DFT results

Within r²SCAN+rVV10, Pm-3n Nb3Ge(111) on C2/m In2Si2O7(010) (remark: this method failed a lab check: work of separation) is found to have an interface separation energy of 3.15 J/m^2.
a hexagonal Nb2GaC(10-10)/cubic Cu(110) junction, lattice match 2 was studied in r²SCAN+rVV10, where its interface separation energy equals 2.89 J/m^2, its d_min (film–substrate) equals 1.96 angstrom and its junction contact potential equals -0.355 eV.
Within r²SCAN+rVV10, Pm-3m YPd3(111) on R-3m RbErO2(0001) (remark: this method failed a lab check: work of separation) is found to have an interface separation energy of 0.396 J/m^2.
Fm-3m Pt(111) on I4/mmm Ca4Sb2O(001) was studied in r²SCAN+rVV10 (remark: this method failed a lab check: work of separation), where its interface separation energy equals 2.16 J/m^2.
P-4m2 AlGaAs2(112) [zincblende (110)] on Imma NiFe2O4(100) [spinel (110)] was studied in r²SCAN+rVV10, where its interface separation energy equals 1.74 J/m^2, its d_min (film–substrate) equals 1.88 angstrom and its interface dipole potential step ΔV equals -0.00595 eV.
Within r²SCAN+rVV10, a rhombohedral AgScO2(0001)/hexagonal GaN(0001)A junction is found to have an interface separation energy of 1.68 J/m^2, a d_min (film–substrate) of 2.02 angstrom and an interface dipole potential step ΔV of -1.47 eV.
Within r²SCAN+rVV10, P-4m2 Ga2AsP(100) [zincblende (110)] on Pnma SrIn2O4(001) is found to have an interface separation energy of 0.961 J/m^2, a d_min (film–substrate) of 1.68 angstrom and an interface dipole potential step ΔV of 1.65 eV.
P21/c Co2Al9(101) on Pn-3m Cu2O(111) was studied in r²SCAN+rVV10 (remark: this method failed a lab check: work of separation), where its interface separation energy equals 2.43 J/m^2.
a cubic LaPd3(111)/cubic ScAl3(111) junction was studied in r²SCAN+rVV10, where its interface separation energy equals 2.72 J/m^2, its d_min (film–substrate) equals 2.75 angstrom and its junction contact potential equals -0.812 eV.
Within r²SCAN+rVV10, Pb(111) on SrO-ended SrTiO3(001) (cubic perovskite structure) (remark: this method failed a lab check: a work of adhesion's change between two substrates) is found to have a work of interfacial separation per unit area of 0.510 J/m^2, a min(W_sep, 2γ_metal) of 0.512 J/m^2 and a Young–Dupré contact angle of 84.2 °.
a hexagonal NiSb(10-11)/tetragonal BaNb4O6(001) junction was studied in r²SCAN+rVV10, where its interface separation energy equals 1.47 J/m^2, its d_min (film–substrate) equals 1.89 angstrom and its junction contact potential equals 1.26 eV.
Within r²SCAN+rVV10, a cubic Au(111)/orthorhombic SrCaSi(100) junction (remark: this method failed a lab check: work of separation) is found to have an interface separation energy of 1.95 J/m^2.
Within r²SCAN+rVV10, P-3m1 Ta2C(0001) on P63/mmc Ru(0001) is found to have an interface separation energy of 6.16 J/m^2, a d_min (film–substrate) of 2.52 angstrom and a junction contact potential of -0.0911 eV.
a tetragonal MnIr(110)/hexagonal CdBr2(0001) [4H polytype] junction was studied in r²SCAN+rVV10 (remark: this method failed a lab check: work of separation), where its interface separation energy equals 0.419 J/m^2.
Within r²SCAN+rVV10, Cmcm HfSi2(010) on I-42d AgGaS2(103) (remark: this method failed a lab check: work of separation) is found to have an interface separation energy of 1.72 J/m^2.
Within r²SCAN+rVV10, P-3m1 PtSe2(0001) on P41212 SiO2(101) (remark: this method failed a lab check: work of separation) is found to have an interface separation energy of 0.772 J/m^2.